compound, system, method, remark, shortest bond length Cl-Ir (to the surface) [Å], longest bond length Cl-Ir (to the surface) [Å], height above the adsorbate-free surface's top heavy atom [Å]
clean (111) surface of iridium, "Cl atom (bonded to 3 Ir of the surface) of the adsorbed product of the step AlCl3 → AlCl2* + Cl*, at a coverage of 0.98/nm²", r2SCAN+rVV10, the product may have lower forms, 2.44, 2.51, 1.9